HSE06 predicts that zinc-blende SiSn (+0.75% biaxial strain in the (111) plane) has a calculated band-gap energy of 0.96 eV.
HISS predicts that Ti2Cu3 (I4/mmm) has a calculated band-gap energy of 0.00 eV.
HSE06 gives CuEu (P6_3/mmc) a calculated band-gap energy of 0.00 eV.
PBEsol+D3 gives Na4BaAs2 (R-3m) (+2% biaxial strain in the (10-10) plane) a calculated band-gap energy of 0.39 eV.
HISS gives C22H19NOSe (P1) a calculated band-gap energy of 3.48 eV.
r2SCAN gives Hg4Mg3Se7 (R3m) (R3m order with 29% unlike pairs) a calculated band-gap energy of 0.21 eV.
SCAN predicts that Pd8Rh (I4/mmm) (+1.5% biaxial strain in the (001) plane) has a calculated band-gap energy of 0.00 eV.
HSE06 predicts that Sn4NiPd2 (R-3m) (+4.5% uniaxial strain along [1-100], other dimensions held) has a calculated band-gap energy of 0.00 eV.